According to r2SCAN meta-GGA, Ge4 Si1 Sn3 (Pmm2, #25) (at p = 3 GPa) has an electronic DOS in a window of about ±0.2 eV centered on the Fermi energy of 0.029 states/eV per atom.